We ran HSEsol on Ca8Y7Bi8ZrSe32 (space group C2/m, no. 12) (remark: with spin-orbit coupling) and found that its decomposition energy (negative if stable) is 51 meV atom⁻¹.

When K4UO5 (space group P-1) is calculated with hybrid DFT (HSE06), the calculated Eg is 4.1 eV.